Formula & Space group & Case & Method & Remark & Result \\
\hline
Al2NAs & P3m1 & substitutional silicon impurity at the nitrogen site (Si_N), 1 of 9 replaced & PBEsol & - & DOS within ~0.4 eV of EF 0.131 states/eV per atom \\
AuAg3Ta8 & P1 & - & PBEsol & doubtful: it relaxed to a cell whose proportions differ from the given one's by over 8% & DOS within ~0.4 eV of EF 0.806 states/eV per atom; alloy formation enthalpy from the C2/m parent compounds Ta2Au and Ta2Ag -1.509 meV/atom \\
ZrHf5C3N3 & Amm2 & - & r2SCAN+SOC & - & DOS within ~0.4 eV of EF 0.211 states/eV per atom \\
Al4Hf2ZrC6 & R3m & N substituting for C (site 2 of 6), 1 in 24 & r2SCAN+SOC & - & DOS within ~0.4 eV of EF 0.092 states/eV per atom \\
V2MgO4 & P3m1 & substitutional manganese impurity at the vanadium site (Mn_V) (site 6 of 6), 1 of 12 replaced & r2SCAN+SOC & - & DOS within ~0.4 eV of EF 0.390 states/eV per atom; net spin magnetisation per cell 26 Bohr magnetons; highest spin magnetic moment among all atomic sites 4.388 Bohr magnetons; maximum magnitude of the site-projected orbital moment 0.045 Bohr magnetons \\
ZnPt3Ba2Si4 & C222 & substitutional lanthanum impurity at the barium site (La_Ba), 1 of 6 replaced & r2SCAN+SOC & - & DOS within ~0.4 eV of EF 0.430 states/eV per atom \\
AlCu2Ni3 & C2/m & - & HSE06 & doubtful & DOS within ~0.4 eV of EF 0.260 states/eV per atom \\
Cu3SbSe4 & I-42m & substitutional silicon impurity at the copper site (Si_Cu) (site 2 of 2), 1 of 24 replaced & r2SCAN & - & DOS within ~0.4 eV of EF 0.384 states/eV per atom \\